Within r²SCAN+rVV10, MgIn2Te4 (R-3m) is found to have a formation energy of -0.6 eV/atom.

Within r2SCAN, ThMgAl (I4/mmm) is found to have a formation energy of -0.2 eV/atom.

Within r2SCAN, LuCu₂ScS₄ (Pc) is found to have a formation energy of -1.5 eV/atom.

LuWO₄ (P1̄) was studied in r2SCAN, where its formation energy equals -2.9 eV/atom.

La₂AsTe (R3̄m) was studied in PBE, where its formation energy equals -1.6 eV/atom.

Within r2SCAN, Cs₂BaCdF₆ (Fm3̄m) (non-spin-polarized) is found to have a formation energy of -3.2 eV/atom.

Be5In2S8 (P2/m) was studied in r2SCAN, where its formation energy equals -1.0 eV/atom.

Cs₃RbCr₂O₈ (P3̄m1) was studied in r2SCAN, where its formation energy equals -2.1 eV/atom.

Experimentally, Ca(N3)2 (Fddd) has a formation enthalpy of 3.5 kcal/mol, or 0.0217 eV/atom (298 K). Within r2SCAN, Ca(N₃)₂ (Fddd) is found to have a formation energy of -0.2 eV/atom.

FrTaCl₆ (F4̄3m) was studied in HSEsol, where its formation energy equals -1.7 eV/atom.

Ti₂MnFeCo₄ (R3̄m) was studied in r2SCAN, where its formation energy equals -0.4 eV/atom.

Within r²SCAN+U, Li₂CrO₃ (P1̄) is found to have a formation energy of -2.2 eV/atom.

CaB₂C₄ (Amm2) was studied in r2SCAN, where its formation energy equals -0.2 eV/atom.

BaMn2F6 (C2/m) was studied in r²SCAN+U, where its formation energy equals -3.3 eV/atom.

Within PBE, CeMg4As4 (C2/m) is found to have a formation energy of -0.7 eV/atom.

Within r²SCAN+U+rVV10, Cr₂VO₆ (Pna2₁) is found to have a formation energy of -2.2 eV/atom.